Simulation summary

With LAK on r2SCAN geometries, we obtain for an In atom (bonded to 6 O at 2.11 to 2.28 Å) in am-In2O3 (pristine, quenched model 5) (remark: such values missed their lab check, which had only other elements; a learned potential made the glass) a ¹¹⁵In NMR quadrupolar coupling parameter C_Q of -170 MHz.